## ThPt2Ge2 [#139]
GGA-PBEsol results
ΔHf: -0.85 eV/atom

## yttrium niobate [#26]
RPBE results
remark: doubtful: it includes the strain energy of another functional's geometry
ΔHf: -2.85 eV/atom

## TlCuTiN2 [#115]
GGA-PBE results
remark: doubtful: it includes the strain energy of another functional's geometry
ΔHf: -0.29 eV/atom

## TaVNb2S10 [#8]
GGA-PBEsol results
ΔHf: -0.58 eV/atom

## Sc2In2AlN5 [#160]
rev-vdW-DF2 results
remark: doubtful: it includes the strain energy of another functional's geometry
ΔHf: -1.02 eV/atom

## NiNb2Se6 [#136]
PET-OMat-S (machine-learned potential) results
ΔHf: -0.46 eV/atom

## Pr2GdNSe3 [Pnma]
PBE+U results
ΔHf: -2.06 eV/atom

## KAuH2O2 [#6]
SCAN results
remark: doubtful: it includes the strain energy of another functional's geometry
ΔHf: -0.84 eV/atom

## Rb4Mn3CuF12 [#38]
PBE+U results
ΔHf: -2.86 eV/atom

## Bi4N3F3 [#12]
r²SCAN results
remark: doubtful: it includes the strain energy of another functional's geometry
ΔHf: -0.68 eV/atom

## Sn3GeSi6 [R3m]
r2SCAN+SOC results
remark: doubtful: it includes the strain energy of another functional's geometry
ΔHf: 0.15 eV/atom

## terbium manganite [#62]
PBE+U results
ΔHf: -3.04 eV/atom

## K2TaNbO6 [#123]
r²SCAN results
ΔHf: -2.89 eV/atom

## Sr2ZrRuO6 [I4/m]
optB86b-vdW results
remark: doubtful: it includes the strain energy of another functional's geometry
ΔHf: -2.81 eV/atom

## GeSi2O6 [#5]
r²SCAN results
ΔHf: -2.59 eV/atom

## Ta3Cr2Ga6 [#59]
GGA-PBE results
ΔHf: -0.11 eV/atom